crystal & space group & system & theory & remark & result \\
\hline
triclinic BeZnPb2P2As2 & #1 & - & DFT (LDA) & - & computed band gap 0.0 eV \\
monoclinic Sn5GeSi4C2 & #8 & (001) plane strained biaxially by -2% & PET-MAD-S 1.6 (machine-learned potential) & - & lowest optical phonon at the zone centre (negative if imaginary) 62.57 cm⁻¹ \\
tetragonal Mg2NbPd3 & #123 & - & PBEsol+DMFT & - & computed band gap 0.0 eV \\
trigonal Au3Ga3S3Te2Se & #157 & - & HSE06+D3(BJ) & - & formation energy -0.2 eV per atom \\
tetragonal Ba4Hf3O10 & #139 & - & r2SCAN+D3(BJ) & - & formation energy -3.6 eV per atom \\
orthorhombic MgCd2ZnSTe3 & #38 & - & DFT-PBEsol & doubtful: the gap is so narrow that the bands may be inverted & mean electron effective mass 0.08 electron masses \\
tetragonal WRu5Al4 & #123 & - & DFT-HSE06 & without LO-TO splitting & highest zone-center phonon frequency 358 cm⁻¹ \\
trigonal LaScNi2Sn2 & #164 & external pressure of 2 GPa & DFT-r2SCAN & - & density of states within about 0.2 eV of the Fermi level 0.415 states/eV per atom \\
Ba2Fe2OSe2F2 & I4/mmm & - & DFT-r2SCAN & - & net magnetic moment 0.9 μB per atom \\
tetragonal MnFe2Ni & #139 & (001) plane strained biaxially by +2% & DFT (LDA) & doubtful & computed band gap 0.0 eV \\
orthorhombic Rh3Pd3Zn3InGa2 & #35 & external pressure of 8 GPa & HSEsol & - & computed band gap 0.0 eV \\
PtCoO2 delafossite & - & biaxially strained by +3% in the (10-10) plane, cell otherwise fixed & DFT-r2SCAN & - & mean Fermi velocity 6.231 10⁵ m/s; energy relative to the unstrained cell 37.09 meV/atom; mean in-plane stress, positive in tension 17.87 GPa \\
hexagonal Nb4N2PAs & #187 & - & DFT (LDA) & - & density of states within about 0.2 eV of the Fermi level 0.462 states/eV per atom \\
Ir3Ga & I4/mcm & - & DFT-PBEsol & without LO-TO splitting & highest zone-center phonon frequency 279 cm⁻¹ \\
tetragonal Li2CdI4 & #111 & - & DFT-r2SCAN & - & hole mass (harmonic mean over directions) 0.918 m_e \\
rhombohedral Y3Ge2 & #166 & - & BEEF-vdW & without LO-TO splitting & highest zone-center phonon frequency 193 cm⁻¹ \\